MgZr2N3 in Pnma; r2SCAN; magnetic moment: 0.00 μB per atom
La2Pt3Si in Pmc21; revTPSS; magnetic moment: 0.00 μB per atom
Sb3TeI4Cl3 in P3m1; vdW-DF3-opt2; magnetic moment: 0.00 μB per atom
Ti4WC5 in I4/m; r2SCAN; magnetic moment: 0.00 μB per atom
Pd8Se in I4/mmm; r2SCAN; magnetic moment: 0.00 μB per atom
Ti3Si2 in P4/mbm; r2SCAN; magnetic moment: 0.00 μB per atom
Cu2MgSiTe3S in Cm; HSE06; magnetic moment: 0.00 μB per atom
V2SiO5 in I41/amd; r2SCAN; magnetic moment: 0.00 μB per atom
CeZn5 in P6/mmm; r2SCAN+rVV10 (remark: the magnetic order is undecided); magnetic moment: 0.18 μB per atom
Nb3N2 in Immm; HSE06; magnetic moment: 0.00 μB per atom
Li2C2 in Immm; HSE06; magnetic moment: 0.00 μB per atom
Ba7ZrTa8O16N8 in Pm; r2SCAN; magnetic moment: 0.00 μB per atom
Hg2In2Te in R-3m; optB86b-vdW; magnetic moment: 0.00 μB per atom
BaMg8Hg15Cd8S32 in I-4; HSEsol; magnetic moment: 0.00 μB per atom
BaBi2 in Cmcm; r2SCAN+rVV10; magnetic moment: 0.00 μB per atom
BaAgHg in P-6m2; r2SCAN; magnetic moment: 0.00 μB per atom
PdSn7W8O32 in C2; r2SCANh; magnetic moment: 0.00 μB per atom
LaLuO3 in Pnma; r2SCAN+rVV10; magnetic moment: 0.00 μB per atom
Pt4B3 in C2/c; r2SCAN; magnetic moment: 0.00 μB per atom
pyrochlore yttrium zirconate; r2SCAN; magnetic moment: 0.00 μB per atom
Fe5RhGa6 in Cmmm; r2SCAN; magnetic moment: 0.14 μB per atom
Ta2CuGa3 in P63/mmc; r2SCAN; magnetic moment: 0.00 μB per atom
CsPbIBr2 in Pnma; r2SCAN+rVV10; magnetic moment: 0.00 μB per atom
Mo3Fe3C in Fd-3m; r2SCAN; magnetic moment: 1.08 μB per atom
AlSe (aluminum monoselenide) in R3m; HSE06; magnetic moment: 0.00 μB per atom
Mn2Pd5Cu in I4/mmm; r2SCAN; magnetic moment: 1.16 μB per atom
Zr48Si15Bi in P1; r2SCAN; magnetic moment: 0.00 μB per atom
Mn2AlCr3Se8 in R-3m; r2SCAN+rVV10; magnetic moment: 1.36 μB per atom
AlZr4N3 in P63/mmc; revTPSS; magnetic moment: 0.00 μB per atom
TaSi15B8P8 in C2; r2SCAN (remark: the magnetic order is undecided); magnetic moment: 0.03 μB per atom
Cs2MgFe(CN)6 (cesium magnesium hexacyanoferrate(II)) in Fm-3m; r2SCAN+rVV10; magnetic moment: 0.00 μB per atom
CaYBiSe4 in Pnma; HSE06; magnetic moment: 0.00 μB per atom